| crystal | case | method | remark | result |
|---|---|---|---|---|
| amorphous InGaZnO4 | O atom (bonded to 2 Ga and 1 Zn; to 1 In, 2 Ga and 1 Zn without the defect; 2.62 Å from the defect) at an O vacancy (charge 0; the missing O was bonded to 2 Ga and 1 Zn; nearest metals Ga at 2.3 Å, Zn at 2.7 Å, Ga at 3.1 Å, Ga at 3.2 Å and Zn at 3.5 Å) | LAK on r2SCAN geometries | such values missed their lab check; a learned potential made the glass; includes a lasting rearrangement of the glass | ¹⁷O quadrupole coupling C_Q (eQV_zz/h) 4.89 MHz |
| amorphous InGaZnO_x (In/Ga/Zn molar ratio 10/1/1) | O atom (bonded to 3 In and 1 Zn at 2.13 to 2.25 Å), quenched, defect-free, sample ID 1 | HSE06 on r2SCAN geometries | such values missed their lab check; a learned potential made the glass | ¹⁷O quadrupole coupling C_Q (eQV_zz/h) 2.05 MHz |
| amorphous InGaZnO_x (In/Ga/Zn molar ratio 2/1/2) | O atom (bonded to 3 In and 1 Ga at 1.82 to 2.31 Å), quenched, defect-free, sample ID 3 | LAK on r2SCAN geometries | such values missed their lab check; a learned potential made the glass | ¹⁷O quadrupole coupling C_Q (eQV_zz/h) -2.23 MHz |
| a-In-Zn-O (cation ratio In:Zn = 1:1) | O atom (bonded to 2 In and 2 Zn; 3.28 Å from the defect) at an O vacancy (charge +2; the missing O was bonded to 2 In and 2 Zn; nearest metals Zn at 2.3 Å, In at 2.5 Å, In at 2.7 Å, Zn at 3.1 Å and Zn at 3.2 Å) | LAK on r2SCAN geometries | such values missed their lab check; a learned potential made the glass | ¹⁷O quadrupole coupling C_Q (eQV_zz/h) 1.70 MHz |
| amorphous InGaZnO_x (In/Ga/Zn molar ratio 2/2/1) | O atom (bonded to 2 Ga and 1 Zn; 3.61 Å from the defect) at interstitial H (charge -1; as H on metal; nearest metals Zn at 1.6 Å, In at 2.3 Å, In at 2.6 Å, Ga at 3.4 Å and In at 3.6 Å) | DFT-r2SCAN | such values missed their lab check; a learned potential made the glass; usually not the lowest form at this charge | ¹⁷O quadrupole coupling C_Q (eQV_zz/h) 4.97 MHz; ηQ 0.60 |
| non-crystalline In₂O₃ | O atom (bonded to 3 In; 3.41 Å from the defect) at an O vacancy holding one H (charge +1; as H on metal; the missing O was bonded to 3 In; nearest metals In at 1.9 Å, In at 2.3 Å, In at 2.4 Å, In at 3.4 Å and In at 4.0 Å) | DFT-r2SCAN | such values missed their lab check; a learned potential made the glass | ¹⁷O quadrupole coupling C_Q (eQV_zz/h) 4.99 MHz; ηQ 0.06 |
| amorphous InGaZnO_x (In/Ga/Zn molar ratio 3/1/1) | O atom (bonded to 2 In and 2 Ga; 3.28 Å from the defect) at interstitial H (charge -1; as H on metal; nearest metals Ga at 1.6 Å, Ga at 2.1 Å, Ga at 3.1 Å, In at 3.2 Å and In at 3.2 Å) | HSE06 on r2SCAN geometries | such values missed their lab check; a learned potential made the glass; usually not the lowest form at this charge | ¹⁷O quadrupole coupling C_Q (eQV_zz/h) -2.31 MHz |
| amorphous InGaZnO_x (In/Ga/Zn molar ratio 1/2/1) | O atom (neighbours Ga at 1.86 Å (which has 3 O), Ga at 1.89 Å (5 O), Zn at 1.93 Å (4 O); 2.48 Å from the defect) at an O vacancy (charge 0; the missing O was bonded to 2 Ga and 1 Zn; nearest metals Ga at 1.5 Å, Ga at 1.6 Å, Zn at 2.1 Å, Zn at 3.4 Å and Ga at 3.5 Å) | HSE06 on r2SCAN geometries | such values missed their lab check; a learned potential made the glass; the sign means little, as η is near 1 | ¹⁷O quadrupole coupling C_Q (eQV_zz/h) -5.60 MHz; ηQ 0.99 |
| amorphous In-Ga-Zn oxide (In:Ga:Zn = 2:1:1) | O atom (bonded to 1 In and 3 Zn; 3.12 Å from the defect) at an O vacancy (charge +2; the missing O was bonded to 2 In, 1 Ga and 1 Zn; nearest metals In at 2.1 Å, Zn at 2.4 Å, Ga at 2.4 Å, In at 2.7 Å and In at 3.5 Å) | DFT-r2SCAN | such values missed their lab check; a learned potential made the glass; the structure isn't a minimum in HSE06 | ¹⁷O quadrupole coupling C_Q (eQV_zz/h) -3.55 MHz; ηQ 0.86 |
| amorphous InGaZnO_x (In/Ga/Zn molar ratio 1/1/2) | O atom (bonded to 2 In and 1 Zn; 3.27 Å from the defect) at an O vacancy (charge 0; the missing O was bonded to 1 In, 1 Ga and 2 Zn; nearest metals Zn at 1.6 Å, Zn at 1.7 Å, In at 2.1 Å, Ga at 2.9 Å and Ga at 3.7 Å) | LAK on r2SCAN geometries | such values missed their lab check; a learned potential made the glass; includes a lasting rearrangement of the glass | ¹⁷O quadrupole coupling C_Q (eQV_zz/h) 6.27 MHz |